DFT results

* Nb2S8TaZr in P3m1: r2SCAN+D3(BJ) formation energy -1.35 eV per atom
* Se4Tl3V in I-43m, (111) in-plane biaxial strain of +1.5%: r2SCAN lattice constant a 7.854 Å, density 6.723 g/cm³, mean distance to the nearest neighbour 2.625 Å, shortest distance from V to its first shell of neighbours 2.276 Å, longest distance from V to its first shell of neighbours 2.285 Å, strain normal to the (111) plane -1.911 %